First-principles data

Formula, Case, Method, Remark, Initial-state O 1s binding-energy shift (relative to its element's mean in the defect-free film) [eV], Initial-state O 1s binding-energy shift (relative to the same atom without the defect) [eV]
amorphous In-Ga-Zn-O (In:Ga:Zn = 1:1:4), "O atom (bonded to 2 In, 1 Ga and 1 Zn; 2.97 Å from the defect) at an O vacancy (charge +2; the missing O was bonded to 1 In and 3 Zn; nearest metals Zn at 2.0 Å, Zn at 2.3 Å, In at 2.4 Å, Zn at 2.6 Å and Zn at 3.3 Å)", r²SCAN, "not checked against measurements; a learned potential made the glass; without the cell's charged background, about 0.2 eV higher per unit of positive charge; with the core hole its sign may differ", 0.34, 0.12
amorphous In-Ga-Zn oxide (In:Ga:Zn = 10:1:1), "O atom (bonded to 2 In and 1 Zn; 3.22 Å from the defect) at an O vacancy (charge +2; the missing O was bonded to 3 In; nearest metals In at 2.3 Å, In at 2.5 Å, In at 3.0 Å, In at 3.2 Å and In at 3.5 Å)", r²SCAN, "not checked against measurements; a learned potential made the glass; without the cell's charged background, about 0.2 eV higher per unit of positive charge; with the core hole its sign may differ", -0.45, 0.05
amorphous In-Ga-Zn-O (In:Ga:Zn = 3:1:1), "O atom (bonded to 2 In and 1 Ga; 3.82 Å from the defect) at an O vacancy holding one H (charge -1; as H on metal; the missing O was bonded to 2 In and 1 Zn; nearest metals In at 1.6 Å, In at 2.1 Å, In at 2.2 Å, Zn at 2.6 Å and Zn at 3.1 Å)", r²SCAN, "not checked against measurements; a learned potential made the glass; it may ionize in a larger cell; metals trap two of the electrons, and in HSE06 such forms are almost never as stable as charge +1; without the cell's charged background, about 0.2 eV higher per unit of positive charge; with the core hole its sign may differ", 0.26, 0.22
amorphous In-Ga-Zn-O (In:Ga:Zn = 1:1:2), "O atom (bonded to 1 Ga and 2 Zn; to 1 Ga and 3 Zn without the defect; 2.92 Å from the defect) at an O vacancy (charge 0; the missing O was bonded to 1 In and 2 Zn; nearest metals In at 1.8 Å, Zn at 1.8 Å, Zn at 2.2 Å, Zn at 2.8 Å and In at 3.4 Å)", r²SCAN, not checked against measurements; a learned potential made the glass; with the core hole its sign may differ, -0.18, -0.01
amorphous In-Ga-Zn-O (In:Ga:Zn = 1:3:2), "O atom (bonded to 1 In, 1 Ga and 1 Zn; 2.49 Å from the defect) at an O vacancy holding one H (charge +1; as H on metal; the missing O was bonded to 1 In, 1 Ga and 2 Zn; nearest metals Ga at 1.8 Å, Zn at 1.9 Å, In at 2.4 Å, Zn at 2.6 Å and Ga at 3.6 Å)", r²SCAN, "not checked against measurements; a learned potential made the glass; without the cell's charged background, about 0.2 eV higher per unit of positive charge; with the core hole its sign may differ", 0.03, 0.20
low-density amorphous InGaZnO4 (5.53 g/cm³), "O atom (bonded to 1 In, 1 Ga and 1 Zn; 2.96 Å from the defect) at an O vacancy holding one H (charge -1; as H on metal; the missing O was bonded to 2 In and 1 Zn; nearest metals In at 2.0 Å, In at 2.1 Å, Zn at 2.7 Å, Zn at 3.5 Å and In at 3.6 Å)", r²SCAN, "not checked against measurements; a learned potential made the glass; it may ionize in a larger cell; metals trap two of the electrons, and in HSE06 such forms are almost never as stable as charge +1; without the cell's charged background, about 0.2 eV higher per unit of positive charge; with the core hole its sign may differ", -0.15, 0.12
a-Ga2O3, "O atom (bonded to 3 Ga; 3.39 Å from the defect) (the higher in shift of 2 such) at interstitial H (charge -1; as a hydroxyl; nearest metals Ga at 2.0 Å, Ga at 2.5 Å, Ga at 2.5 Å, Ga at 3.1 Å and Ga at 3.7 Å)", r²SCAN, "not checked against measurements; a learned potential made the glass; metals trap two of the electrons, and in HSE06 such forms are almost never as stable as charge +1; without the cell's charged background, about 0.2 eV higher per unit of positive charge; with the core hole its sign may differ", 0.40, -0.09
amorphous In-Ga-Zn-O (In:Ga:Zn = 2:1:2), "O atom (bonded to 3 In and 1 Ga; 3.25 Å from the defect) at an O vacancy holding two H (charge +2; as one H on metal and a hydroxyl; the missing O was bonded to 1 In, 1 Ga and 2 Zn; nearest metals Zn at 1.8 Å, Zn at 2.0 Å, Ga at 2.2 Å, In at 2.9 Å and Zn at 3.3 Å)", r²SCAN, "not checked against measurements; a learned potential made the glass; without the cell's charged background, about 0.2 eV higher per unit of positive charge; with the core hole its sign may differ", 0.15, 0.29
amorphous Ga-Zn mixed oxide with a molar Ga-to-Zn ratio of 1:1, "O atom (bonded to 2 Ga and 2 Zn; 2.66 Å from the defect) at an O vacancy holding one H (charge -1; as H on metal; the missing O was bonded to 2 Ga and 2 Zn; nearest metals Ga at 1.3 Å, Zn at 1.8 Å, Zn at 2.1 Å, Zn at 3.2 Å and Zn at 3.4 Å)", r²SCAN, "not checked against measurements; a learned potential made the glass; metals trap two of the electrons, and in HSE06 such forms are almost never as stable as charge +1; without the cell's charged background, about 0.2 eV higher per unit of positive charge; with the core hole its sign may differ", 0.46, -0.14
amorphous In-Ga mixed oxide with a molar In-to-Ga ratio of 3:1, "O atom (bonded to 3 In; 3.09 Å from the defect) at an O vacancy holding two H (charge 0; as two H on metals; the missing O was bonded to 1 In and 2 Ga; nearest metals Ga at 1.8 Å, In at 2.2 Å, Ga at 2.5 Å, Ga at 2.9 Å and Ga at 3.5 Å)", r²SCAN, not checked against measurements; a learned potential made the glass; with the core hole its sign may differ, -0.21, 0.20
amorphous In-Zn mixed oxide with a molar In-to-Zn ratio of 1:2, "O atom (bonded to 1 In and 3 Zn; 2.85 Å from the defect) at an O vacancy holding two H (charge 0; as two H on metals; the missing O was bonded to 2 In and 2 Zn; nearest metals Zn at 1.9 Å, In at 2.1 Å, In at 2.2 Å, Zn at 3.0 Å and Zn at 3.3 Å)", r²SCAN, not checked against measurements; a learned potential made the glass; with the core hole its sign may differ, -0.17, 0.11
amorphous Ga-Zn mixed oxide with a molar Ga-to-Zn ratio of 1:5, "O atom (bonded to 1 Ga and 2 Zn; 2.83 Å from the defect) at interstitial H (charge -1; as H on metal; nearest metals Zn at 1.7 Å, Zn at 1.8 Å, Zn at 2.6 Å, Zn at 3.3 Å and Zn at 3.3 Å)", r²SCAN, "not checked against measurements; a learned potential made the glass; usually not the lowest form at this charge; without the cell's charged background, about 0.2 eV higher per unit of positive charge; with the core hole its sign may differ", -0.41, -0.20
amorphous In-Ga-Zn oxide (In:Ga:Zn = 5:1:6), "O atom (bonded to 1 In, 1 Ga and 2 Zn; 3.71 Å from the defect) at an O vacancy (charge 0; the missing O was bonded to 2 In and 2 Zn; nearest metals In at 1.6 Å, Zn at 1.8 Å, Zn at 2.1 Å, In at 2.3 Å and Ga at 3.7 Å)", r²SCAN, not checked against measurements; a learned potential made the glass; with the core hole its sign may differ, 0.31, 0.00
amorphous In-Zn mixed oxide with a molar In-to-Zn ratio of 5:1, "O atom (bonded to 3 In; 2.72 Å from the defect) at an O vacancy (charge +2; the missing O was bonded to 3 In and 1 Zn; nearest metals Zn at 2.5 Å, In at 2.6 Å, In at 2.7 Å, In at 2.7 Å and In at 3.0 Å)", r²SCAN, "not checked against measurements; a learned potential made the glass; without the cell's charged background, about 0.2 eV higher per unit of positive charge; with the core hole its sign may differ", 0.34, 0.41
amorphous In-Ga-Zn-O (In:Ga:Zn = 3:1:2), "O atom (bonded to 2 In and 1 Ga; 3.08 Å from the defect) at interstitial H (charge +1; as a hydroxyl; nearest metals Zn at 2.4 Å, In at 2.5 Å, In at 2.7 Å, Ga at 3.0 Å and In at 3.0 Å)", r²SCAN, "not checked against measurements; a learned potential made the glass; without the cell's charged background, about 0.2 eV higher per unit of positive charge; with the core hole its sign may differ", -0.31, 0.14
amorphous In-Ga oxide (In:Ga = 1:1), "O atom (neighbours Ga at 1.86 Å (which has 3 O), Ga at 1.94 Å (5 O), In at 2.07 Å (7 O); 3.32 Å from the defect) at an O vacancy (charge 0; the missing O was bonded to 1 In and 2 Ga; nearest metals Ga at 1.6 Å, In at 1.6 Å, Ga at 2.7 Å, Ga at 3.0 Å and In at 3.2 Å)", r²SCAN, not checked against measurements; a learned potential made the glass; with the core hole its sign may differ, -0.88, -0.38
amorphous In-Ga-Zn-O (In:Ga:Zn = 4:2:3), "O atom (bonded to 2 In, 1 Ga and 1 Zn; to 2 In and 1 Zn without the defect; 2.78 Å from the defect) at an O vacancy (charge 0; the missing O was bonded to 2 In and 1 Ga; nearest metals Ga at 1.4 Å, In at 1.8 Å, In at 2.3 Å, Zn at 2.7 Å and Zn at 3.4 Å)", r²SCAN, not checked against measurements; a learned potential made the glass; with the core hole its sign may differ, -0.04, 0.10
amorphous Ga-Zn mixed oxide with a molar Ga-to-Zn ratio of 2:1, "O atom (bonded to 1 Ga and 2 Zn; to 1 Ga and 3 Zn without the defect; 2.98 Å from the defect) at interstitial H (charge -1; as a hydroxyl; nearest metals Zn at 2.4 Å, Zn at 2.5 Å, Zn at 2.6 Å, Zn at 2.8 Å and Ga at 2.8 Å)", r²SCAN, "not checked against measurements; a learned potential made the glass; metals trap two of the electrons, and in HSE06 such forms are almost never as stable as charge +1; includes a lasting rearrangement of the glass; without the cell's charged background, about 0.2 eV higher per unit of positive charge; with the core hole its sign may differ", -0.86, -0.58
amorphous In-Ga-Zn-O (In:Ga:Zn = 2:3:1), "O atom (bonded to 3 Ga; 3.74 Å from the defect) at an O vacancy holding two H (charge 0; as two H on metals; the missing O was bonded to 2 In, 1 Ga and 1 Zn; nearest metals In at 1.8 Å, Ga at 2.1 Å, Zn at 2.4 Å, In at 2.4 Å and In at 3.4 Å)", r²SCAN, not checked against measurements; a learned potential made the glass; with the core hole its sign may differ, 0.81, 0.01
amorphous In-Zn oxide (In:Zn = 1:5), "O atom (bonded to 2 In and 2 Zn; 3.14 Å from the defect) at interstitial H (charge -1; as a hydroxyl; nearest metals Zn at 2.4 Å, Zn at 2.5 Å, In at 2.6 Å, Zn at 2.7 Å and In at 2.9 Å)", r²SCAN, "not checked against measurements; a learned potential made the glass; it may ionize in a larger cell; metals trap two of the electrons, and in HSE06 such forms are almost never as stable as charge +1; without the cell's charged background, about 0.2 eV higher per unit of positive charge; with the core hole its sign may differ", -0.44, -0.03
amorphous In-Zn oxide (In:Zn = 1:1), "O atom (bonded to 1 In and 3 Zn; 3.43 Å from the defect) at interstitial H (charge -1; as a hydroxyl; nearest metals Zn at 2.5 Å, Zn at 2.6 Å, Zn at 2.7 Å, In at 2.8 Å and Zn at 3.0 Å)", r²SCAN, "not checked against measurements; a learned potential made the glass; it may ionize in a larger cell; metals trap two of the electrons, and in HSE06 such forms are almost never as stable as charge +1; includes a lasting rearrangement of the glass; without the cell's charged background, about 0.2 eV higher per unit of positive charge; with the core hole its sign may differ", 0.11, 0.03
amorphous In-Ga-Zn oxide (In:Ga:Zn = 2:2:1), "O atom (bonded to 3 In and 1 Ga; to 2 In and 1 Ga without the defect; 2.71 Å from the defect) at interstitial H (charge -1; as H on metal; nearest metals In at 1.9 Å, In at 2.0 Å, Ga at 2.8 Å, Ga at 3.0 Å and In at 3.3 Å)", r²SCAN, "not checked against measurements; a learned potential made the glass; usually not the lowest form at this charge; without the cell's charged background, about 0.2 eV higher per unit of positive charge; with the core hole its sign may differ", 0.03, -0.03
amorphous In-Ga-Zn oxide (In:Ga:Zn = 1:2:1), "O atom (neighbours Ga at 1.82 Å (which has 4 O), In at 2.09 Å (6 O), In at 2.18 Å (5 O); 2.33 Å from the defect) at interstitial H (charge -1; as H on metal; nearest metals Zn at 1.6 Å, In at 1.9 Å, Ga at 2.8 Å, In at 2.9 Å and In at 2.9 Å)", r²SCAN, "not checked against measurements; a learned potential made the glass; usually not the lowest form at this charge; without the cell's charged background, about 0.2 eV higher per unit of positive charge; with the core hole its sign may differ", -0.53, -0.77
amorphous In-Zn mixed oxide with a molar In-to-Zn ratio of 1:3, "O atom (bonded to 2 In and 1 Zn; 3.83 Å from the defect) at interstitial H (charge -1; as a hydroxyl; nearest metals Zn at 2.0 Å, Zn at 2.2 Å, Zn at 2.6 Å, In at 2.6 Å and Zn at 2.7 Å)", r²SCAN, "not checked against measurements; a learned potential made the glass; it may ionize in a larger cell; metals trap two of the electrons, and in HSE06 such forms are almost never as stable as charge +1; without the cell's charged background, about 0.2 eV higher per unit of positive charge; with the core hole its sign may differ", -0.16, 0.06
amorphous In-Zn oxide (In:Zn = 2:1), "O atom (bonded to 3 In; 2.72 Å from the defect) at an O vacancy holding one H (charge +1; as H on metal; the missing O was bonded to 3 In and 1 Zn; nearest metals Zn at 1.8 Å, In at 2.1 Å, In at 2.3 Å, In at 2.6 Å and In at 3.4 Å)", r²SCAN, "not checked against measurements; a learned potential made the glass; without the cell's charged background, about 0.2 eV higher per unit of positive charge; with the core hole its sign may differ", -0.37, -0.17